Q: What does SevenNet-0 (machine-learned potential) give for rhombohedral MgCN2 in #166 ((11-20) in-plane biaxial strain of -1%)?
A: The volume per atom is 11.1 Å³ per atom.